Computed values

At the r2SCAN+D3(BJ) level, a neutral Zn antisite on the Si site in trigonal Y3PdZn3Si2 [P31m] (27-site supercell, all Δμ = 0 relative to the elemental phases) shows an E_f of 1.14 eV.

According to GGA-PBEsol, a Nb-on-Co substitution in PdCoO2 delafossite (Nb doping level: 25%) has a lattice parameter a of 2.871 angstrom, a unit-cell edge length c of 18.06 angstrom, an average distance from the dopant site to its 6 nearest neighbors of 2.031 angstrom and a relative change in volume per atom of 6.546 %.

According to MS-PBEl, the (110) surface of TiCoAl [Cmcm] (10.9 Å film) (remark: doubtful: it includes the strain energy of another functional's geometry) has a surface formation energy of 2.42 J m⁻².

At the N12 level, the (11-20) surface of rhombohedral Co3Cu2Al2 [R3m] (t_film = 3.9 Å) shows a D(E) averaged from about 0.2 eV below to about 0.2 eV above EF of 0.895 states/eV per atom, a spin polarization near EF of -59.91 % and a max. atomic spin moment ms of 1.761 Bohr magnetons.

According to r2SCAN+SOC, AgCu2AuSn2 [Cmcm] (remark: doubtful: it includes the strain energy of another functional's geometry) has a ΔHf of 0.01 eV per atom.

According to GGA-PBEsol, Sr2Mg3CdSb2Bi2 [Cm] has a theoretical band gap of 0.62 eV.

According to LDA, a Sn-on-Bi substitution (site 4 of 4) in monoclinic Bi8Te3 [C2/m] (sublattice concentration 1/24) (remark: doubtful: it includes the strain energy of another functional's geometry) has a substitution energy E_sub of 0.46 eV.

According to HSE, the (001) surface of RhTaO4 [P2/c] (7.7 Å film) has an electron affinity χ of 5.04 eV.

According to HISS+SOC, the (010) surface of monoclinic Ag2CdSiSeTe3 [Cm] (t_film = 4.4 Å) (remark: doubtful: it includes the strain energy of another functional's geometry) has a surface formation energy of 0.29 J m⁻².

At the GGA-PBEsol level, N substituting for O (site 3 of 4) in La3FeO6 [Cmc21] (4.17% N) shows a lattice parameter a of 9.334 angstrom, a lattice constant b of 11.71 angstrom, a unit-cell edge length c of 5.649 angstrom, a mean shortest interatomic distance from the doping site of 1.735 angstrom and a relative change in volume per atom of 0.128 %.

According to r²SCAN, a Be-on-Sn substitution in stannite Cu2HgSnSe4 (sublattice concentration 1/4) (remark: doubtful: the moment doesn't fit the electron count, so bands are partly filled on this k-mesh) has a net spin magnetisation per cell of 0.886 Bohr magnetons and a max. atomic spin moment ms of 0.050 Bohr magnetons.

According to GGA-PBEsol, cubic CaHfIrGa [F-43m] has a volume per atom of 17.3 Å^3/atom.

According to r2SCAN+rVV10, a neutral Sb vacancy in Cs3Rb2CuSb2 [R-3m] (32-atom cell, from the pure elements) (remark: doubtful: it includes the strain energy of another functional's geometry) has an E_f of 4.00 eV.

According to rVV10, 2H-NbSe2 has a lattice parameter a of 3.508 angstrom and a unit-cell edge length c of 12.97 angstrom. Measurements on it find a = 3.446, c = 12.55 Å (2H).

At the GGA-PBEsol level, the (100) surface of orthorhombic BeZn2SSe2 [Imm2] (t_film = 7.6 Å) shows a surface formation energy of 0.42 J m⁻².

According to SG4, an Al-on-Sn substitution in trigonal TiSnSe4 [P-3m1] (sublattice concentration 1/6) has a theoretical energy separation between the highest filled and lowest empty states of 0.000 eV.

According to BEEF-vdW, tetragonal ordered CaRu2BSn1.5Si0.5 [I4mm] (remark: doubtful: it includes the strain energy of another functional's geometry) has a ΔH_mix relative to CaRu2BSi2 (P4/mmm) and CaRu2BSn2 (P4/mmm) of 7.643 meV per atom.

At the r2SCAN+SOC level, a neutral Y vacancy in tetragonal Y2Pt3PdGa4 [P-4m2] (30 atoms per supercell) shows a D(E) averaged from about 0.4 eV below to about 0.4 eV above EF of 0.517 states/eV per atom.

According to LDA, a Sn-on-Ge substitution (next to 6 Ni and 3 Pd) in trigonal PdNiGe [P31m] (sublattice concentration 1/9) has a D(E) averaged from about 0.4 eV below to about 0.4 eV above EF of 0.340 states/eV per atom.

According to r2SCAN+rVV10, a Cd-on-Sb substitution (site 1 of 2) in rhombohedral GeSb2Te4 [R3m] (sublattice concentration 1/8) has a lattice parameter a of 4.209 angstrom, a unit-cell edge length c of 42.37 angstrom, an average distance from the dopant site to its 6 nearest neighbors of 3.014 angstrom and a relative change in volume per atom of -1.850 %.

According to MACE-MPA-0+D3(BJ) (machine-learned potential), a neutral Sn vacancy (next to 6 S) in a sheet of Sn2PtS5Se (27-site supercell, all Δμ = 0 relative to the elemental phases) has an E_f of 4.16 eV.

According to r²SCAN, a Pt-on-vanadium substitution in L12 VCo3 (sublattice concentration 1/8) has a substitution energy E_sub of 2.24 eV.

According to rev-vdW-DF2, cubic Sr2MgSn [Fm-3m] (remark: doubtful: it includes the strain energy of another functional's geometry) has a ΔHf of -0.43 eV per atom.

According to TM, a neutral N vacancy in tetragonal Al3BN2P2 [P-4m2] (64-site supercell, all Δμ = 0 relative to the elemental phases) (remark: doubtful: it includes the strain energy of another functional's geometry) has an E_f of 5.02 eV.

At the PET-OMAD-S (machine-learned potential) level, TiHfNbC3 [I4mm] shows a ΔHf of -0.87 eV per atom.

According to r²SCAN, the (100) surface of orthorhombic HfSbTe [Immm] (t_film = 9.6 Å) has an average nearest-neighbour interatomic distance of 2.860 angstrom, a z_max − z_min of the slab's atomic positions of 8.541 angstrom and a minimum interatomic distance of 2.717 angstrom.

At the optB86b-vdW level, tetragonal ordered AlAs0.5Sb0.5 [I-42d] shows a theoretical width of the largest electronic gap close to EF of 1.287 eV and a theoretical energy separation between the highest filled and lowest empty states of 1.287 eV.

At the HSE level, a Ni-on-Rh substitution in cubic CaAgRhH6 [F-43m] (sublattice concentration 1/4) shows a theoretical width of the largest electronic gap close to EF of 2.769 eV and a theoretical energy separation between the highest filled and lowest empty states of 0.000 eV.

At the r²SCAN level, hexagonal Ta2Nb3CN4 [P-6m2] shows a lattice parameter a of 2.967 angstrom and a unit-cell edge length c of 14.36 angstrom.

According to r2SCAN+D3(BJ), the neutral O interstitial in orthorhombic Sc5As4Se [Immm] (30 atoms per supercell) has a D(E) averaged from about 0.4 eV below to about 0.4 eV above EF of 0.139 states/eV per atom.

At the optB88-vdW level, a Bi-on-Si substitution (site 1 of 2) in two-layer pseudowollastonite (CaSiO3) [C2/c] (sublattice concentration 1/6) shows a net spin magnetisation per cell of 1 Bohr magnetons and a max. atomic spin moment ms of 0.374 Bohr magnetons.

At the r²SCAN level, a neutral Pb vacancy (site 1 of 4) in Pb4SeTe3 [Pm] (32-atom cell) shows a theoretical width of the largest electronic gap close to EF of 0.634 eV and a theoretical energy separation between the highest filled and lowest empty states of 0.000 eV.